DFT results

BCl<sub>3</sub> on an otherwise clean Cu(111) surface, undissociated, 1.14 molecules/nm² by r2SCAN+rVV10 → min. d(Cl–Cu), adsorbate Cl to surface Cu 2.45 angstrom, min. d(B–Cu), adsorbate B to surface Cu 2.31 angstrom, largest Δd(B-Cl) on adsorption 0.129 angstrom